formula & symmetry & method & average volume per atom [Å^3/atom] \\
\hline
W$_2$Se$_3$S & #8 & CHGNet 0.3.0+D3(BJ) (machine-learned potential) & 19 \\
Pd$_6$Te$_5$Se & #155 & PET-OMat-S (machine-learned potential) & 21 \\